La4MgCo in F-43m was studied in r²SCAN, where its R(450 nm) equals 58 %, its R(550 nm) equals 66 %, its R(633 nm) equals 67 % and its R(650 nm) equals 67 %. FeCo7 in Fmmm was studied in r²SCAN, where its Re εr at 633 nm wavelength equals -9.7 and its dielectric loss factor ε″ at 633 nm wavelength equals 23. Within r²SCAN+rVV10, Rb5P4 in C2/m is found to have an electron density-of-states effective mass of 3.6 m_e, an effective density of states in the conduction band at 300 K of 1.7e+20 cm⁻³, an energy difference from the first conduction band to the next with the same spin of 0.87 eV, a hole effective mass mh* of 1.7 m_e, a mh* (DOS) of 3.3 m_e and an effective valence band density of states (300 K) of 1.5e+20 cm⁻³. Within r²SCAN+SOC, C7H11N3O3 in P-1 is found to have a VB spin splitting of 0.00 meV, a spin-splitting coefficient αVB of 0.00 eV Å, a spin-orbit-induced spin splitting in the conduction band of 0.00 meV and a conduction-band spin-splitting coefficient α of 0.00 eV Å. Within r²SCAN+U, Fe2PaWO8 in I-4m2 is found to have an average QTAIM atomic volume of Fe of 11.1 Å^3, an average QTAIM atomic volume of Pa of 15.1 Å^3, an average QTAIM atomic volume of W of 8.3 Å^3 and an average QTAIM atomic volume of O of 12.6 Å^3. Within r²SCAN, Pd8SnBi2 in C2/m is found to have a density of states at the Fermi energy including spin-orbit interaction of 0.40 per eV per atom. Within r²SCAN, Nb3O in R-3c is found to have an interband imaginary permittivity ε″ at 3 eV of 22 and an interband imaginary permittivity ε″ at 5 eV of 10. LaCu2Zn4 in I4/mmm was studied in r²SCAN, where its number of 5d electrons per lanthanum atom in filled states equals 3.3, its occupied La 5d band center relative to the Fermi level equals -2.77 eV, its number of 4f electrons per lanthanum atom in filled states equals 0.2, its occupied La 4f band center relative to the Fermi level equals -1.69 eV, its number of 3d electrons per copper atom in filled states equals 9.8 and its occupied Cu 3d band center relative to the Fermi level equals -3.00 eV. Within r²SCAN+rVV10, CdH2SBr2 in Cmc2_1 is found to have a formation energy per atom of -0.57 eV/atom. Y4AlAt5 in C2/m was studied in r²SCAN+rVV10, where its intraband plasma frequency equals 1.90 eV, its root-mean-square Fermi velocity equals 3.51 ×10⁵ m/s, its ρλ equals 50.3 ×10⁻¹⁶ Ω m², its lowest plasma frequency ωp equals 0.74 eV, its maximum plasma frequency equals 3.07 eV and its ρλ product along the best axis equals 19.7 ×10⁻¹⁶ Ω m². Within r²SCAN, LaCu2GeN in Cmcm is found to have a principal EFG component Vzz at the N site of 5.55 ×10²¹ V/m², an asymmetry parameter η of the N EFG tensor of 0.25, a N NQCC (absolute value) of 2.74 MHz and a highest-frequency N NQR line of 2.23 MHz. YSb3O9 in Cmcm was studied in r²SCAN, where its ratio of bulk modulus to shear modulus equals 2.75, its compressional wave velocity equals 6.12 km/s, its transverse elastic wave velocity vt equals 3.03 km/s, its mean sound speed equals 3.40 km/s, its characteristic Debye temperature Θ equals 434 K and its κL,min equals 1.2 W m-1 K-1.